Computed values

At the DFT (r2SCAN) level, the (11-20) surface of LaSi2 in P6/mmm shows a specific surface energy of 0.7 J/m^2. At the DFT (r2SCAN) level, the (011) surface of Sc5Se3 in Pnma shows a specific surface energy of 0.7 J/m^2. According to DFT (r2SCAN), the (321) surface of Cu3Er3Sb4 in I-43d (remark: may be polar) has a specific surface energy of 1.1 J/m^2. According to DFT-PBEsol, the (0001) surface of Cr7Nb6 in R-3m (nonmagnetic calculation) has a specific surface energy of 2.8 J/m^2. According to DFT (r2SCAN), the (201) surface of Cu3TaTe2S2 in Cmm2 (remark: may be polar) has a specific surface energy of 0.6 J/m^2. At the DFT (r2SCAN) level, the (210) surface of Zn2NCl in Pna21 shows a specific surface energy of 0.8 J/m^2. According to DFT (r2SCAN), the (211) surface of ordered Hg0.2Cd0.8Te in I-4 has a specific surface energy of 0.3 J/m^2. According to DFT (r2SCAN), the (111) surface of In3Rh4Nd2 in Cmce has a specific surface energy of 1.3 J/m^2. According to DFT (r2SCAN), the (101) surface of LaNiSi2 in Cmcm (no spin) has a specific surface energy of 1.4 J/m^2. According to DFT (r2SCAN), the (11-2) surface of Fe2Al13 in P-1 has a specific surface energy of 1.0 J/m^2. At the DFT (r2SCAN) level, the (122) surface of InAg3Mg2La3 in Amm2 shows a specific surface energy of 0.9 J/m^2. At the DFT (r2SCAN) level, the (110) surface of CaPd4Sb2 in P42/mnm shows a specific surface energy of 1.0 J/m^2. According to r2SCAN+rVV10, the (11-21) surface of h-RuZrAs has a specific surface energy of 1.8 J/m^2. At the r2SCAN+rVV10 level, the (10-11) surface of ZnK4As2 in R-3m shows a specific surface energy of 0.3 J/m^2. According to DFT (r2SCAN), the (110) surface of IrSbTe in P213 has a specific surface energy of 1.4 J/m^2. At the DFT (r2SCAN) level, the (10-11) surface of CoBa3N3 in P63/m shows a specific surface energy of 0.5 J/m^2. At the r2SCAN+rVV10 level, the (001) surface of PbGeSe2 in Pmc21 shows a specific surface energy of 0.6 J/m^2. At the r2SCAN+rVV10 level, the (001) surface of ordered Hg0.4Cd0.6Se0.2S0.8 in I-4m2 (remark: may be polar) shows a specific surface energy of 1.4 J/m^2. According to DFT (r2SCAN), the (010) surface of CoHf3 in Cmcm has a specific surface energy of 1.8 J/m^2. According to DFT (r2SCAN), the (111) surface of ZnErAsSe in P4/nmm has a specific surface energy of 0.6 J/m^2. According to DFT-PBEsol, the (010) surface of Sc8As4S3 in C2/m has a specific surface energy of 0.7 J/m^2. At the r2SCAN+rVV10 level, the (21-31) surface of Ir3S8 in R-3 shows a specific surface energy of 1.2 J/m^2. At the r2SCAN+rVV10 level, the (10-1) surface of CoGa15Bi8P8 in C2 shows a specific surface energy of 0.8 J/m^2. According to DFT (r2SCAN), the (02-21) surface of Al3Ir2 in P-3m1 has a specific surface energy of 1.7 J/m^2. At the r2SCAN+rVV10 level, the (101) surface of InCdAgSe3 in Cc shows a specific surface energy of 0.5 J/m^2. At the DFT (r2SCAN) level, the (010) surface of In4La in Cmmm shows a specific surface energy of 0.6 J/m^2. At the DFT (r2SCAN) level, the (110) surface of ordered Hf0.5Zr0.5Ru in Fm-3m shows a specific surface energy of 2.4 J/m^2. At the DFT (r2SCAN) level, the (131) surface of YSrCl5 in C2/c shows a specific surface energy of 0.2 J/m^2. According to r2SCAN+rVV10, the (213) surface of pirquitasite (SnZnAg2S4) in I-4 (remark: may be polar) has a specific surface energy of 0.7 J/m^2. At the r2SCAN+rVV10 level, the (02-21) surface of Cs3P2I9 in P-3m1 shows a specific surface energy of 0.2 J/m^2. At the DFT (r2SCAN) level, the (312) surface of Nb6IrGa in Pm-3 shows a specific surface energy of 2.5 J/m^2. According to r2SCAN+rVV10, the (101) surface of stannite SnHgCu2Se4 in I-42m has a specific surface energy of 0.5 J/m^2.